Simulation summary

Within HSE06, as a correction to r2SCAN+rVV10, a (001)-oriented monoclinic NaAlMo$_{2}$O$_{8}$ surface in No. 15 is found to have an ionization energy (HSE06) of 7.87 eV and a depth of the HSE06 conduction band minimum below the vacuum level of 2.55 eV.
Within r2SCAN, a (20$\bar{2}$1)-oriented hexagonal BaMg$_{6}$Ag$_{4}$ surface in No. 187 is found to have a surface energy σ of 0.72 J m-2.